Calculations on interstitial C at the coincidence interface of Si-terminated CoSi2(111) with N-terminated wurtzite AlN(000-1) (interfacial solute density of one atom per 1.10 nm², 9:13 surface cells in coincidence at 13.9°, AlN side strained by 0.7% and 0.7%) with PBEsol (remark: the same calculation in r2SCAN missed its lab check; an idealized interface, with no sites tried inside the AlN; the conductor would break within itself first) yield a Rice-Wang ΔW_sep per solute, solute retained on the cleaved CoSi₂ surface (< 0 embrittling) of 0.74 eV.

Calculations on interstitial C at the metastable form of the coincidence interface of C54 TiSi2(001) with N-terminated TiN(111) (a single solute atom per 1.38 nm², 7:19 in-plane cell ratio, misoriented by 4.2°, TiN strained -3.1%/-3.6%, shortest axis taken as a and longest as c) with RPBE (remark: the same calculation in r2SCAN missed its lab check; an idealized interface, with no sites tried inside the TiN; the clean interface may be only metastable; the fracture surfaces are metastable; the host has moments that may be an artifact; the conductor would break within itself first) yield a Rice-Wang ΔW_sep per solute, solute retained on the cleaved TiN surface (< 0 embrittling) of -0.29 eV.